Calculated properties

orthorhombic intermetallic FeAl2 (space group Fddd) by DFT-r2SCAN -> magnetic moment 0.5 μB/atom
Co12Rh3Pt (space group Imm2) by revTPSS -> magnetic moment 1.5 μB/atom
tetragonal Li5AlSe4 (lithium aluminum selenide) (space group P-42m) by DFT-r2SCAN -> magnetic moment 0.0 μB/atom
KNa2Tl5Co4W4O20 (space group P1) by r2SCAN+U -> magnetic moment 0.0 μB/atom
trigonal Hf2Te5 (hafnium telluride) (space group P-3m1) by r2SCAN+rVV10 -> magnetic moment 0.0 μB/atom
orthorhombic GaAlGeO5 (space group Pnnm) by DFT-r2SCAN -> magnetic moment 0.0 μB/atom
tetragonal Cs2CoN (cesium cobalt nitride) (space group I4/mcm) by DFT-r2SCAN -> magnetic moment 0.2 μB/atom
tetragonal TiTaFe4Ge2 (titanium tantalum iron germanide) (space group P4/mmm) by DFT-r2SCAN -> magnetic moment 0.0 μB/atom